DFT results

When Zn$_{0.67}$Mg$_{0.33}$O (wurtzite), Zr content 4.17% of cation sites, compensating cation vacancies 4.17% of cation sites (zero stress, one Zn$_{28}$Mg$_{16}$Zr$_2$O$_{48}$ SQS supercell, best unconstrained minimum-energy path found for switching 48 f.u.) is calculated with HSE06 on r2SCAN+rVV10 geometries (remark: not checked against measurements), the barrier height for polarization switching is 25.4 meV per formula unit. We ran HSE06 on r2SCAN+rVV10 geometries on wurtzite AlN with Mg on 16.7% of the cation sites and Ti on 16.7% of the cation sites ((0001) film at -1% biaxial strain, one quasi-random Al32Mg8Ti8N48 cell, lowest unconstrained path found for polarization reversal in 48 formula units) (remark: not checked against measurements) and found that its barrier height for polarization switching is 70.8 meV per formula unit. We ran r2SCAN+rVV10 on vacancy-compensated Ca-doped Pca2₁ Hf$_{0.5}$Zr$_{0.5}$O$_2$, Ca on 6.25% of cation sites and vacancies on 3.12% of O sites (biaxially strained (0%) (111) film, single Hf$_{15}$Zr$_{15}$Ca$_2$O$_{62}$ SQS, coherent polarization reversal by exchange of the polar and nonpolar spacer layers) (remark: not checked against measurements) and found that its barrier height for polarization switching is 55.8 meV per formula unit, its energy of the polarization-reversed state with respect to the starting state, for a fixed dopant arrangement is 44.3 meV per formula unit, its spontaneous polarisation along c, taken as half the switched charge is 45.0 μC/cm² and its OOP spontaneous polarization is 26.1 μC/cm². When ZnO (wurtzite), Ti content 4.17% of cation sites, compensating cation vacancies 4.17% of cation sites (zero stress, one Zn$_{44}$Ti$_2$O$_{48}$ SQS supercell, best unconstrained minimum-energy path found for switching 48 f.u.) is calculated with LDA (remark: not checked against measurements), the barrier height for polarization switching is 45.5 meV per formula unit. When vacancy-compensated Sc-doped Pca2₁ HfO$_2$, Sc on 6.25% of cation sites and vacancies on 1.56% of O sites (film orientation (111), biaxial strain +1%, one Hf$_{30}$Sc$_2$O$_{63}$ SQS, switching path: uniform, via Pbcm, oxygen through the cation planes) is calculated with r2SCAN (remark: not checked against measurements), the barrier height for polarization switching is 182.6 meV per formula unit, the energy of the polarization-reversed state with respect to the starting state, for a fixed dopant arrangement is -1.0 meV per formula unit and the spontaneous polarisation along c, taken as half the switched charge is 69.8 μC/cm². When polar orthorhombic (Pca21) Hf0.5Zr0.5O2 with N on 3.12% of the anion sites and compensating vacancies on 1.56% of the O sites ((111) film at +2% biaxial strain, one quasi-random Hf16Zr16O61N2 cell, lowest unconstrained path found for polarization reversal in 32 formula units) is calculated with LDA (remark: not checked against measurements), the barrier height for polarization switching is 31.4 meV per formula unit. When polar orthorhombic (Pca21) HfO2 with Y on 6.25% of the cation sites and Ta on 6.25% of the cation sites ((001) film at +2% biaxial strain, one quasi-random Hf28Y2Ta2O64 cell, uniform polarization reversal with oxygen crossing the cation planes, through Pbcm) is calculated with HSE06 on r2SCAN+rVV10 geometries (remark: not checked against measurements), the barrier height for polarization switching is 203.9 meV per formula unit. When Se-substituted polar orthorhombic Hf$_{0.5}$Zr$_{0.5}$O$_2$ (Pca2_1) with Se on 3.12% of the anion sites (zero pressure, single Hf$_{16}$Zr$_{16}$O$_{62}$Se$_2$ SQS realization, uniform (no nucleation or domain walls) switching through the tetragonal phase) is calculated with HSE06 on r2SCAN+rVV10 geometries (remark: not checked against measurements; the tetragonal structure is distorted), the barrier height for polarization switching is 78.8 meV per formula unit. When polar orthorhombic (Pca21) HfO$_2$ with Sn on 6.25% of the cation sites (biaxially strained (0%) (111) film, single Hf$_{30}$Sn$_2$O$_{64}$ SQS, coherent polarization reversal by exchange of the polar and nonpolar spacer layers) is calculated with r2SCAN+rVV10 (remark: not checked against measurements), the barrier height for polarization switching is 75.0 meV per formula unit, the energy of the polarization-reversed state with respect to the starting state, for a fixed dopant arrangement is 0.0 meV per formula unit, the spontaneous polarisation along c, taken as half the switched charge is 52.6 μC/cm² and the OOP spontaneous polarization is 30.6 μC/cm². When wz-GaN:Li,Ti with 8.33% Li and 16.7% Ti as percentages of all cation sites (zero stress, one Ga$_{36}$Ti$_8$Li$_4$N$_{48}$ SQS supercell, best unconstrained minimum-energy path found for switching 48 f.u.) is calculated with r2SCAN (remark: not checked against measurements), the barrier height for polarization switching is 76.5 meV per formula unit. When wz-AlN:Ca,Ti with 8.33% Ca and 8.33% Ti as percentages of all cation sites ((0001) epitaxial film, biaxial strain of +1%, alloy modelled by one Al$_{40}$Ca$_4$Ti$_4$N$_{48}$ SQS, spatially uniform P reversal passing through hexagonal BN-like layers) is calculated with r2SCAN+rVV10 (remark: not checked against measurements), the barrier height for polarization switching is 297.0 meV per formula unit, the energy of the polarization-reversed state with respect to the starting state, for a fixed dopant arrangement is 15.4 meV per formula unit and the spontaneous polarisation along c, taken as half the switched charge is 121.8 μC/cm². We ran r2SCAN on 6.25 cat% Y-doped polar orthorhombic HfO$_2$ (Pca21) with charge-compensating vacancies on 1.56% of the oxygen sites and dopants sequentially filling neighboring cation layers perpendicular to the c axis (Hf$_{30}$Y$_2$O$_{63}$ cell at zero stress, most favorable ferroelectric switching path found without constraints in 32 formula units) (remark: not checked against measurements) and found that its barrier height for polarization switching is 55.7 meV per formula unit. We ran LDA on vacancy-compensated Y-doped Pca2₁ HfO$_2$, Y on 12.5% of cation sites and vacancies on 3.12% of O sites ((111) film, ε$_{xx}$ = ε$_{yy}$ = +2%, single SQS cell (Hf$_{28}$Y$_4$O$_{62}$), lowest unconstrained switching pathway found, 32 f.u. switched) (remark: not checked against measurements) and found that its barrier height for polarization switching is 29.0 meV per formula unit. We ran HSE06 on r2SCAN+rVV10 geometries on vacancy-compensated Al-doped Pca2₁ Hf$_{0.75}$Zr$_{0.25}$O$_2$, Al on 6.25% of cation sites and vacancies on 1.56% of O sites (zero stress, single Hf$_{23}$Zr$_7$Al$_2$O$_{63}$ SQS, homogeneous polarization switching via Pbcm, O ions crossing the cation planes) (remark: not checked against measurements) and found that its barrier height for polarization switching is 177.2 meV per formula unit. When cation-codoped polar orthorhombic Hf$_{0.5}$Zr$_{0.5}$O$_2$ containing La (6.25% of cation sites) and W (3.12% of cation sites) (zero pressure, single Zr$_{15}$Hf$_{14}$La$_2$WO$_{64}$ SQS realization, uniform (no nucleation or domain walls) switching through the tetragonal phase) is calculated with LDA (remark: not checked against measurements), the barrier height for polarization switching is 50.9 meV per formula unit, the energy of the polarization-reversed state with respect to the starting state, for a fixed dopant arrangement is -9.6 meV per formula unit and the spontaneous polarisation along c, taken as half the switched charge is 53.7 μC/cm². When cation-codoped polar orthorhombic ZrO$_2$ containing Ca (6.25% of cation sites) and W (6.25% of cation sites) (zero pressure, single Zr$_{28}$Ca$_2$W$_2$O$_{64}$ SQS realization, uniform (no nucleation or domain walls) switching through the tetragonal phase) is calculated with HSE06 on r2SCAN+rVV10 geometries (remark: not checked against measurements), the barrier height for polarization switching is 17.0 meV per formula unit. When wurtzite ZnO with Y on 8.33% of the cation sites and compensating vacancies on 4.17% of the cation sites (stress-free, one quasi-random Zn42Y4O48 cell, uniform polarization reversal through the layered hexagonal structure) is calculated with HSE06 on r2SCAN+rVV10 geometries (remark: not checked against measurements), the barrier height for polarization switching is 122.6 meV per formula unit. We ran HSE06 on r2SCAN+rVV10 geometries on wurtzite ZnO with Se on 2.08% of the anion sites (stress-free, Zn48O47Se cell, lowest unconstrained path found for polarization reversal in 48 formula units) (remark: not checked against measurements) and found that its barrier height for polarization switching is 50.7 meV per formula unit. We ran r2SCAN on vacancy-compensated Cr-doped Pca2₁ HfO$_2$, Cr on 12.5% of cation sites and vacancies on 3.12% of O sites (stress-free, one SQS (Hf$_{28}$Cr$_4$O$_{62}$), homogeneous switching, polar layers become spacers and spacers become polar) (remark: not checked against measurements; another path to the same state is lower) and found that its barrier height for polarization switching is 82.3 meV per formula unit. When wz-AlN:In,La with 12.5% In and 12.5% La as percentages of all cation sites (fully relaxed, one Al$_{36}$In$_6$La$_6$N$_{48}$ SQS, uniform switching through the layered hexagonal (P6_3/mmc) structure) is calculated with PBEsol (remark: not checked against measurements), the barrier height for polarization switching is 265.7 meV per formula unit, the energy of the polarization-reversed state with respect to the starting state, for a fixed dopant arrangement is 5.7 meV per formula unit and the spontaneous polarisation along c, taken as half the switched charge is 120.5 μC/cm². We ran HSE06 on r2SCAN+rVV10 geometries on wz-ZnO:Na,In with 8.33% Na and 8.33% In as percentages of all cation sites (fully relaxed, one Zn$_{40}$Na$_4$In$_4$O$_{48}$ SQS, uniform switching through the layered hexagonal (P6_3/mmc) structure) (remark: not checked against measurements) and found that its barrier height for polarization switching is 83.3 meV per formula unit. We ran r2SCAN+rVV10 on wz-AlN:Ca,Ti with 16.7% Ca and 16.7% Ti as percentages of all cation sites ((0001) epitaxial film, biaxial strain of +1%, alloy modelled by one Al$_{32}$Ca$_8$Ti$_8$N$_{48}$ SQS, spatially uniform P reversal passing through hexagonal BN-like layers) (remark: not checked against measurements) and found that its barrier height for polarization switching is 271.3 meV per formula unit, its energy of the polarization-reversed state with respect to the starting state, for a fixed dopant arrangement is -5.2 meV per formula unit and its spontaneous polarisation along c, taken as half the switched charge is 113.7 μC/cm². When wurtzite-type Zn$_{0.67}$Mg$_{0.33}$O containing 4.17 at.% substitutional sulfur on an anion basis (zero stress, one Zn$_{32}$Mg$_{16}$O$_{46}$S$_2$ SQS supercell, best unconstrained minimum-energy path found for switching 48 f.u.) is calculated with r2SCAN+rVV10 (remark: not checked against measurements), the barrier height for polarization switching is 60.2 meV per formula unit. When cation-codoped polar orthorhombic ZrO$_2$ containing Sc (6.25% of cation sites) and W (3.12% of cation sites) (zero stress, one Zr$_{29}$Sc$_2$WO$_{64}$ SQS supercell, best unconstrained minimum-energy path found for switching 32 f.u.) is calculated with LDA (remark: not checked against measurements), the barrier height for polarization switching is 31.3 meV per formula unit. When hexagonal wurtzite AlN with a cation-site Zn fraction of 4.17% and an anion-site O fraction of 4.17% (zero stress, one Al$_{46}$Zn$_2$N$_{46}$O$_2$ SQS supercell, best unconstrained minimum-energy path found for switching 48 f.u.) is calculated with r2SCAN+rVV10 (remark: not checked against measurements), the barrier height for polarization switching is 90.2 meV per formula unit. We ran HSE06 on r2SCAN+rVV10 geometries on Pca2₁ Hf$_{0.5}$Zr$_{0.5}$O$_2$ with 3.12% Sc on cation sites and 1.56% F on anion sites (zero stress, single Zr$_{16}$Hf$_{15}$ScO$_{63}$F SQS, homogeneous polarization switching via Pbcm, O ions crossing the cation planes) (remark: not checked against measurements) and found that its barrier height for polarization switching is 175.1 meV per formula unit. We ran r2SCAN+rVV10 on hexagonal wurtzite Al$_{0.75}$Sc$_{0.25}$N with a cation-site Si fraction of 8.33% and an anion-site C fraction of 8.33% (zero stress, one Al$_{32}$Sc$_{12}$Si$_4$C$_4$N$_{44}$ SQS supercell, best unconstrained minimum-energy path found for switching 48 f.u.) (remark: not checked against measurements) and found that its barrier height for polarization switching is 85.4 meV per formula unit. We ran HSE06 on r2SCAN+rVV10 geometries on wurtzite ZnS with Mg on 41.7% of the cation sites (stress-free, one quasi-random Zn28Mg20S48 cell, lowest unconstrained path found for polarization reversal in 48 formula units) (remark: not checked against measurements) and found that its barrier height for polarization switching is 60.0 meV per formula unit. When AlN (wurtzite), Y content 33.3% of cation sites ((0001) film, ε$_{xx}$ = ε$_{yy}$ = +3%, single SQS cell (Al$_{32}$Y$_{16}$N$_{48}$), lowest unconstrained switching pathway found, 48 f.u. switched) is calculated with PBEsol (remark: not checked against measurements), the barrier height for polarization switching is 29.3 meV per formula unit. When polar orthorhombic (Pca21) Hf0.5Zr0.5O2 with Gd on 12.5% of the cation sites and F on 6.25% of the anion sites (stress-free, one quasi-random Hf14Zr14Gd4O60F4 cell, lowest unconstrained path found for polarization reversal in 32 formula units) is calculated with PBEsol (remark: not checked against measurements; may be too low), the barrier height for polarization switching is 42.6 meV per formula unit. When polar orthorhombic (Pca21) HfO2 with N on 1.56% of the anion sites and F on 1.56% of the anion sites (stress-free, Hf32O62NF cell, lowest unconstrained path found for polarization reversal in 32 formula units) is calculated with LDA (remark: not checked against measurements), the barrier height for polarization switching is 57.5 meV per formula unit. We ran LDA on wz-AlN:Mg,Hf with 8.33% Mg and 8.33% Hf as percentages of all cation sites ((0001) epitaxial film, biaxial strain of -2%, alloy modelled by one Al$_{40}$Mg$_4$Hf$_4$N$_{48}$ SQS, spatially uniform P reversal passing through hexagonal BN-like layers) (remark: not checked against measurements) and found that its barrier height for polarization switching is 450.3 meV per formula unit, its energy of the polarization-reversed state with respect to the starting state, for a fixed dopant arrangement is 6.2 meV per formula unit and its spontaneous polarisation along c, taken as half the switched charge is 136.6 μC/cm².